Calculated properties

When an In atom (with a share of the trapped electrons; neighbours O at 2.09, 2.18, 2.28 and 2.44 Å; nearest metal Zn at 2.54 Å; 4.86 Å from the defect) at an O vacancy holding one H (charge -1; as H on metal; the missing O was bonded to 1 Ga and 3 Zn; nearest metals Zn at 1.8 Å, Zn at 1.9 Å, Zn at 2.0 Å, Ga at 3.0 Å and In at 3.3 Å) in glassy InGaZnO4 is calculated with r2SCAN ΔSCF (remark: not checked against measurements; a learned potential made the glass; it may ionize in a larger cell; metals trap two of the electrons, and in HSE06 such forms are almost never as stable as charge +1; without the cell's charged background, about 0.2 eV higher per unit of positive charge), the In 3d core-level shift (CLS) from the mean In binding energy in the pristine film is -0.79 eV.